Computed values

crystal	case	functional	remark	result
m-ZrO2	O–Ti defect pair (O_i–Ti_Zr), charge +1, spin 1/2, about C1 symmetry, nucleus: Zr with 8 O at 2.10 to 2.37 Å, 2.2 Å from the atom with the most spin	PBEsol on HSE06 geometries	the isotropic part is numerically unsure by about 3 MHz; the isotropic part lacks core polarization	a_iso(⁹¹Zr) 6.83 MHz
In-Zn-O in the amorphous phase (In:Zn at. ratio 1:2)	O atom (neighbours Zn at 1.96 Å (which has 4 O), Zn at 1.99 Å (4 O), Zn at 1.99 Å (5 O), In at 2.19 Å (4 O); 2.51 Å from the defect) at an O vacancy with one H 2.9 Å away (charge -1; as H on metal; the missing O was bonded to 1 In and 3 Zn; the metals nearest to the vacant site are Zn at 1.5 Å, Zn at 1.6 Å, Zn at 1.9 Å, In at 2.7 Å and In at 2.9 Å)	r2SCAN	not checked against measurements; a learned potential made the glass; metals trap two of the electrons, and in HSE06 such forms are almost never as stable as charge +1; without the cell's charged background, about 0.2 eV higher per unit of positive charge; with the core hole its sign may differ	initial-state ΔBE(O 1s) vs. the O mean in the defect-free film 0.01 eV; O 1s binding energy shift without final-state effects, relative to the same atom in the absence of the defect -0.44 eV